- calcium and tantalum co-doped Hf0.5Zr0.5O2, monoclinic P21/c polymorph, 6.25% and 12.5% of cation sites respectively, fully relaxed, single Hf13Zr13Ta4Ca2O64 SQS: HSE (remark: not checked against measurements) mean optical permittivity 4.41
- third transition state in the aqueous cleavage of the Si-Ge bond of SiH2-Ge on an edge of a ten-atom cage cut from silicon and capped with H, as on a (100) face, with Si elsewhere (a cluster model of SiGe) by HF2⁻, 3 further explicit waters, etchant at 1 mol/L, associative path; at this point: H transfer: B3LYP-D4/C-PCM Si-Ge distance (bond to the leaving group) 3.636 Å, magnitude of the imaginary frequency 1206 cm-1
- rhombohedral YOF (R-3m, rhombohedral), selenium-for-oxygen substitution: G₀W₀@r²SCAN + r²SCAN relaxation energies (remark: a charge may not be stable; the carriers may be the host's own; the host's gap may be too narrow; the carriers probably lie mostly on the host's atoms; not converged with the cell's size; not checked against measurements) transition level above valence band (-2/-3) 7.19 eV
- amorphous gallium-zinc oxide (1:1 Ga:Zn), O atom (bonded to 2 Ga and 1 Zn; 2.84 Å from the defect) at interstitial H (charge -1; as a hydroxyl; nearest metals Zn at 2.2 Å, Zn at 2.4 Å, Ga at 2.5 Å, Ga at 3.0 Å and Ga at 3.0 Å): r²SCAN (remark: not checked against measurements; a learned potential made the glass; metals trap two of the electrons; includes a lasting rearrangement of the glass; without the cell's charged background, about 0.2 eV higher per unit of positive charge; with the core hole its sign may differ) initial-state O 1s binding-energy shift (relative to its element's mean in the defect-free film) 0.00 eV, initial-state O 1s binding-energy shift (relative to the same atom without the defect) 0.02 eV
- alpha-AlF3, lead-for-aluminum substitution: DD-RSH-CAM (remark: this method missed its lab check) highest stable charge 1 e, lowest stable charge -1 e
- La-doped, O-deficient tetragonal Hf0.25Zr0.75O2 (P42/nmc) with La on 12.5% of cation sites and compensating vacancies on 3.12% of O sites, fully relaxed, single Zr21Hf7La4O62 SQS: r²SCAN+rVV10 (remark: this method missed its lab check; the polar phase is strongly distorted; the tetragonal cell is distorted, and is tetragonal only on average) energy relative to the polar Pca21 phase -32.6 meV per formula unit
- hexagonal GeO2, defect pair of an aluminum-for-germanium substitution and an aluminum-for-germanium substitution, charge -1, spin 1/2, about C1 symmetry, nucleus: O with 1 Ge at 1.70 Å and 1 Al at 1.72 Å, 2.88 Å from the atom with the most spin: r²SCAN on HSE06 geometries quadrupole coupling eQVzz/h of ¹⁷O -5.85 MHz, net spin on the atom (in its Voronoi cell) 0.044 electrons
- amorphous indium-gallium oxide (1:2 In:Ga), In atom (neighbours O at 2.04, 2.05, 2.08 and 2.13 Å; nearest metal Ga at 3.12 Å; 5.6 Å from the defect) at an O vacancy (charge +1; the missing O was bonded to 1 In and 2 Ga; nearest metals Ga at 2.0 Å, In at 2.0 Å, Ga at 2.5 Å, Ga at 3.0 Å and Ga at 3.4 Å): LAK on r²SCAN geometries (remark: not checked against measurements; a learned potential made the glass; the isotropic part lacks core polarization; this form is never the stable one in HSE06) isotropic ¹¹⁵In hyperfine coupling 71.1 MHz, principal ¹¹⁵In hyperfine value (smallest in size) 69.4 MHz, principal ¹¹⁵In hyperfine value (middle in size) 69.7 MHz, principal ¹¹⁵In hyperfine value (largest in size) 74.4 MHz
- cubic Al2 Pt1 (Fm-3m, cubic), scandium diffusion by exchange with a vacancy, occupying the Al lattice site, associated with a missing Al atom: optB86b-vdW on r²SCAN geometries (remark: the same calculation in r2SCAN missed its lab check) activation energy of diffusion at a fixed vacancy concentration 0.75 eV
- gas-phase dissociative electron attachment e⁻ + YPhCl2 → YPhCl⁻ (rearranged) + Cl: r²SCAN-D4//ωB97X-D3(BJ) (remark: not checked against measurements) thermochemical threshold energy at 0 K 4.44 eV
- Si(100)-(2×1)-H phase with all dimers doubly occupied as H–Si–Si–H, gain peak (mostly the antisymmetric deformation of CH3 bonded to C; the higher in wavenumber of 2 such) in the infrared difference spectrum (after less before, reacting groups only, field normal to the surface, 20 cm-1 line width) of the step Si-H* + Hf(NEt2)4 → Si-Hf(NEt2)3* + HNEt2, supercell cross-section 1.2 nm²: r²SCAN+rVV10 (remark: the product may have lower forms) harmonic wavenumber 1491 cm-1
- monoclinic HfO2(001) on amorphous SiO2, Si atom (bonded to 4 O at 1.60 to 1.64 Å; 7.7 Å from the defect's centre; 4.8 Å into the amorphous SiO2 from the other interface) at interstitial H (charge +1; 1.3 Å into the amorphous SiO2 from the interface) in a stack: HSE (remark: one small model of the interface) intrinsic-atomic-orbital (IAO) charge of Si (ground state) 1.84 e
- extra Be atom in porous organosilicate dielectric (SiCOH) with 2 CH3 : 3 Si, charge state 0, averaged over cells: r²SCAN (remark: not checked against measurements; the glass is a bond-switching model; a saddle is unconfirmed; a lower path may be missing) barrier to migrate 10 Å from its lowest site 2.88 eV
- a-Y2Si2O7, reaction Si-O + NH3 → Si-NH2 + H-O of one molecule with one Si-O bond, breaking one 1.65 Å bond picked to give a low-energy product, where the target Si has 4 bonds to O and the outgoing O has 1 to Si and 2 to Y, the breaking one meeting the others at 92° and 122°: r²SCAN+rVV10 (remark: not checked against measurements; a learned potential made the glass; other bonds change too; the search is unsure in glasses with a metal) energy of the molecule beside the bond before it reacts (relative to the free gas and the empty glass) 1.23 eV
- pair of neutral Re and Tl atoms in vacuum, zero of energy at infinitely separated atoms, lowest electronic state obtained: scalar-relativistic PBE0 (remark: not checked against measurements; lacks spin-orbit coupling, which matters here) interaction energy (2 Å apart) 4.286 eV, interaction energy (2.2 Å apart) 1.100 eV, interaction energy (2.4 Å apart) -0.370 eV, interaction energy (2.6 Å apart) -0.985 eV
- Pb2ZrTiO6 (R3m), interstitial Au: DD-RSH-CAM (remark: a lower state may be missing; spin-orbit coupling matters here, and is left out; less sure for a partly filled d or f shell; this method missed its lab check) transition level above valence band (+3/+1) 1.94 eV, transition level below conduction band (+3/+1) 2.48 eV, transition level above valence band (+1/-1) 3.15 eV, transition level below conduction band (+1/-1) 1.26 eV
- Si vacancy defect near the (001) Si/Al2O3 interface, 8.6 Å into the Si from interface 2, the lower (001) face of Si against Al2O3, at a site bonded to 4 Si: HSE (remark: one site in one model; this method missed its lab check) isotropic Si-29 hyperfine coupling of the atom with the most spin (charge state +1) -274.4 MHz
- F_i in amorphous Ga2O3, charge state -1, fluoride ion, F–Ga bond lengths 1.89 and 1.97 Å: r²SCAN (remark: a learned potential made the glass) highest harmonic wavenumber of the defect's atoms, with the host held 482 cm-1, Bader charge of that F -0.79 e
- cubic B1 N1 (F-43m, cubic), defect pair of an oxygen-for-nitrogen substitution and a sulfur-for-nitrogen substitution, charge +1, spin 1/2, about Cs symmetry, nucleus: B with 3 N at 1.53 to 1.54 Å and 1 S at 1.79 Å, 2.95 Å from the atom with the most spin, mean of 2 alike: HSE (remark: this charge is never the stable one; in a test radical the isotropic part was over 25% off the all-electron value) isotropic ¹¹B hyperfine coupling a 6.52 MHz, axial ¹¹B hyperfine coupling b (A∥ = a + 2b) 1.67 MHz
- m-ZrO2, defect pair of a chlorine-for-oxygen substitution and a tantalum-for-zirconium substitution, charge +1, spin 1/2, on the O site with 3 Zr at a mean 2.09 Å, about C1 symmetry, nucleus: Zr with 7 O at 2.04 to 2.25 Å, 3.34 Å from the atom with the most spin: r²SCAN on HSE06 geometries (remark: hardly checked against measurements for such a metal; the isotropic part lacks core polarization; in a test radical the isotropic part was over 25% off the all-electron value) axial ⁹¹Zr hyperfine coupling b (A∥ = a + 2b) 0.54 MHz
- C-type Y2O3, tin-for-yttrium substitution, at the Y site with 6 O neighbors (average distance 2.28 Å), spin moment 0 μB in the -1 charge state and 1 μB in the -2 charge state: HSE (remark: one charge is never the lowest (negative U)) mass-weighted displacement ΔQ between the charge states (-1/-2) 5.24 amu^½ Å, largest displacement of an atom between the charge states (-1/-2) 0.41 Å
- monoclinic Bi1 Sb1 Te3 (P2/m, monoclinic), lithium-for-bismuth substitution, ordered phase of the alloy: HSE06 + a hydrogenic model with r²SCAN's band mass (remark: an unsure finite-size correction; spin-orbit coupling matters here, and is left out; this method missed its lab check) transition level above valence band (0/-1) 0.00 eV, transition level below conduction band (0/-1) 0.63 eV, transition level above valence band (-1/-2) 0.00 eV, transition level below conduction band (-1/-2) 0.63 eV
- Ti on Ga's site with added H near the interface of amorphous Al2O3 on β-Ga2O3(-201), 2.3 Å into β-Ga2O3 from interface 1: HSE (remark: one site in one model; a metastable level; its depth differs with its charge; not checked against measurements) transition level above valence band of β-Ga2O3 (0/-1) 4.05 eV
- F⁻-mediated oxidation of the Si-H linkage of cluster SiH2(GeH3)-H (SiGe model) by H2O2 in H2O, nonconcerted oxidation, 3 additional explicit H₂O, 1 M preformed etchant complex: ωB97M-V/SMD//B3LYP-D4 (remark: this method missed its lab check) Gibbs energy barrier at 25 °C (largest rise from the reactants or any minimum reached first) 130.5 kJ/mol, log10 of the Eyring rate per bond in s⁻¹ (25 °C, 1 mol/L of preassociated etchant) -10.1